crystal  space group  system  functional  result
TiAl2  Cmmm  +1% uniaxial strain along [010]  LDA  theoretical band gap 0.00 eV
SrBi  Cmcm  at 6 GPa  GGA-PBE  density of states within about 0.2 eV of the Fermi level 0.607 states/eV per atom; mean Fermi velocity 4.772 10⁵ m/s